{"formula": "orthorhombic perovskite AlScO3", "xc": "derived from r²SCAN and from AFQMC on cohesion (with the RPA's size correction)", "AFQMC cohesive energy density [eV/Å³]": 0.727}